Simulation summary

r2SCAN run on RbBaSbCl6 (space group P312, trigonal) finished: reciprocal of the direction-averaged inverse hole effective mass = 2.654 mₑ
rev-vdW-DF2 run on TeAsBr (space group P3m1, trigonal) finished: reciprocal of the direction-averaged inverse hole effective mass = 0.586 mₑ, arithmetic mean of the Voigt and Reuss shear moduli = 17.67 GPa, Hill Young's modulus E_H = 44.05 GPa, C11 = 72.56 GPa, C12 = 18.28 GPa
SG4 run on LiCuS (space group F-43m) finished: reciprocal of the direction-averaged inverse hole effective mass = 0.440 mₑ, arithmetic mean of the Voigt and Reuss shear moduli = 44.95 GPa, Hill Young's modulus E_H = 113.0 GPa, C11 = 126.7 GPa, C12 = 52.91 GPa
LDA run on MgCdSnS3 (space group P3m1, trigonal) finished: reciprocal of the direction-averaged inverse hole effective mass = 0.510 mₑ
r2SCAN run on Cd3Zn2SeS3Te (space group Cm, monoclinic) finished: reciprocal of the direction-averaged inverse hole effective mass = 0.548 mₑ, highest Gamma-point phonon wavenumber of the calculated cell = 313.1 cm⁻¹, E_mix (ref. Cd3Zn2Se4Te and Cd3Zn2S4Te, both Imm2) = 0.478 meV/atom
HSE06 run on NaC2N2Br (space group C2/m, monoclinic) (remark: doubtful) finished: reciprocal of the direction-averaged inverse hole effective mass = 1.686 mₑ
TASK run on MgThN2 (space group Pmmn, orthorhombic) finished: reciprocal of the direction-averaged inverse hole effective mass = 1.206 mₑ
r2SCAN run on Mg4HgSTe4 (space group R3m, rhombohedral) finished: reciprocal of the direction-averaged inverse hole effective mass = 0.286 mₑ
PBEsol run on LiAgTe (space group Cmme, orthorhombic) finished: reciprocal of the direction-averaged inverse hole effective mass = 0.490 mₑ
SCAN+rVV10 run on BaCa4O5 (space group C2/m, monoclinic) finished: reciprocal of the direction-averaged inverse hole effective mass = 1.062 mₑ
r2SCAN+D3(BJ) run on Sn3S3Se2Te (space group R3) (remark: doubtful) finished: reciprocal of the direction-averaged inverse hole effective mass = 0.683 mₑ
r2SCAN run on Sr2IrH5 (space group I4mm, tetragonal) finished: reciprocal of the direction-averaged inverse hole effective mass = 1.122 mₑ
r2SCAN run on Cs2RbK3TeS2Se3 (space group P1) finished: reciprocal of the direction-averaged inverse hole effective mass = 2.874 mₑ, highest Gamma-point phonon wavenumber of the calculated cell = 366.3 cm⁻¹, E_mix (ref. Rb3K3TeS2Se3 and Cs3K3TeS2Se3, both R3) = 1.852 meV/atom
LDA run on GaAl2P2N (space group Imm2, orthorhombic) finished: reciprocal of the direction-averaged inverse hole effective mass = 0.320 mₑ, arithmetic mean of the Voigt and Reuss shear moduli = 57.08 GPa, Hill Young's modulus E_H = 146.9 GPa, Hill-averaged Poisson ratio = 0.287, empirically estimated Vickers hardness = 8.618 GPa
PBEsol run on RbNa2SbO4 (space group I-42m) (remark: doubtful) finished: reciprocal of the direction-averaged inverse hole effective mass = 3.248 mₑ
PBEsol run on CdZn3S2Te2 (space group Pm) finished: reciprocal of the direction-averaged inverse hole effective mass = 0.199 mₑ, arithmetic mean of the Voigt and Reuss shear moduli = 23.70 GPa, Hill Young's modulus E_H = 62.50 GPa, Hill-averaged Poisson ratio = 0.318, polycrystalline longitudinal sound velocity = 4.112 km/s
r2SCAN+D3(BJ) run on Ba2AlO3Br (space group P4/nmm, tetragonal) finished: reciprocal of the direction-averaged inverse hole effective mass = 1.564 mₑ
LDA run on GaAl2As3 (space group P31m) finished: reciprocal of the direction-averaged inverse hole effective mass = 0.206 mₑ
PBEsol run on ZnInF5 (space group C2/c, monoclinic) finished: reciprocal of the direction-averaged inverse hole effective mass = 1.937 mₑ, arithmetic mean of the Voigt and Reuss shear moduli = 32.35 GPa, Hill Young's modulus E_H = 87.13 GPa, Hill-averaged Poisson ratio = 0.347, polycrystalline longitudinal sound velocity = 5.351 km/s, polycrystalline transverse sound velocity = 2.592 km/s
TASK run on Mo3S3SeTe2 (space group Cm, monoclinic) finished: reciprocal of the direction-averaged inverse hole effective mass = 0.933 mₑ
r2SCAN-L run on NaPSe2 (space group R3m, rhombohedral) finished: reciprocal of the direction-averaged inverse hole effective mass = 0.655 mₑ
r2SCAN run on ZnIn2HfO6 (space group R3, rhombohedral) finished: reciprocal of the direction-averaged inverse hole effective mass = 1.536 mₑ
r2SCAN run on Cd3Zn5S5Se3 (space group P3m1, trigonal) finished: reciprocal of the direction-averaged inverse hole effective mass = 0.434 mₑ
r2SCAN run on MgAg2HfTe4 (space group I-42m, tetragonal) finished: reciprocal of the direction-averaged inverse hole effective mass = 0.973 mₑ, highest Gamma-point phonon wavenumber of the calculated cell = 224.0 cm⁻¹